r²SCAN run on low-density a-InGaZnO4 (ρ = 5.53 g/cm³), O atom (bonded to 1 In and 2 Ga; 2.93 Å from the defect) at an O vacancy (charge +2; the missing O was bonded to 3 In; nearest metals In at 2.3 Å, In at 2.4 Å, In at 3.0 Å, Ga at 3.5 Å and In at 3.6 Å) (remark: not checked against measurements; a learned potential made the glass; includes a lasting rearrangement of the glass; without the cell's charged background, about 0.2 eV higher per unit of positive charge; with the core hole its sign may differ) finished: O 1s binding energy shift in the initial-state approximation, relative to the O mean in the pristine film = 0.27 eV, defect-induced initial-state shift in the O 1s binding energy of the same atom = 0.10 eV